Formula & Space group & Case & Theory & Remark & Result \\
\hline
MgSnO3 & R3c & (11-20) surface, against: GaN & band alignment (HSE06, as a correction to r²SCAN+rVV10) & - & HSE06 CBO vs. GaN -1.70 eV; HSE06 valence band offset (hole barrier) from GaN 2.65 eV; minimum band offset relative to GaN (HSE06) -1.70 eV \\
thortveitite (Sc2Si2O7) & C2/m & (110) surface & band alignment (HSE06, as a correction to r²SCAN) & - & HSE06 CBO vs. GaN 0.89 eV; HSE06 valence band offset (hole barrier) from GaN 2.30 eV; HSE06 barrier min(Φe, Φh) for injection from GaN at the most stable surface 0.89 eV \\
CaY₂O₄(100) slab & Fd-3m & - & band alignment (HSE06, as a correction to r²SCAN) & - & HSE06 CBO vs. GaN 3.03 eV; HSE06 valence band offset (hole barrier) from GaN -0.42 eV; HSE06 barrier min(Φe, Φh) for injection from GaN at the most stable surface -0.42 eV \\
α-LaB₃O₆(10-1) slab & - & - & band alignment (HSE06, as a correction to r²SCAN) & - & HSE06 CBO vs. GaN 2.80 eV; HSE06 valence band offset (hole barrier) from GaN 1.34 eV; HSE06 barrier min(Φe, Φh) for injection from GaN at the most stable surface 1.34 eV \\
Pr₃Re₂O₉(10-2) slab & P-1 & - & band alignment (HSE06, as a correction to r²SCAN) & 4f levels left out & HSE06 CBO vs. GaN -0.94 eV; HSE06 valence band offset (hole barrier) from GaN -1.04 eV; HSE06 barrier min(Φe, Φh) for injection from GaN at the most stable surface -1.04 eV \\